Calculated properties

Formula; System; Theory; Remark; Passivation reaction energy (negative if exothermic) exchanging atoms with grey As and Si (Fermi level at mid-gap of Si0.75Ge0.25) [eV]
Si₀.₇₅Ge₀.₂₅(001)/SiO₂ interface with Si₀.₇₅Ge₀.₂₅ pseudomorphically strained to Si; Si dangling bond (backed by two Si and one Ge, a model of the Pb1 centre) with As in place of the Si near the interface, located in Si₀.₇₅Ge₀.₂₅, interface 1 at a distance of 1.0 Å; DFT-r2SCAN; "one site in one model; not checked against measurements"; -1.35